First-principles data

Task: estimate the r²SCAN result for BN: monolayer hexagonal BN with 2 B removed, structure 9525e9.
Answer: net change in energy since the start -1.45 eV

Task: estimate the r2SCAN+rVV10 result for K2CaF4 in Pbam.
Answer: density ρ 2.68 g cm⁻³, energy relative to competing phases 17 meV per atom and cohesive energy Ec 4.60 eV/atom

Q: What does r²SCAN give for AlGeRb in P4/nmm?
A: The formation energy is -0.24 eV/atom.

Q: What does vdW-DF3-opt2 give for PbFCl-type BrFSr?
A: The formation energy is -3.23 eV/atom.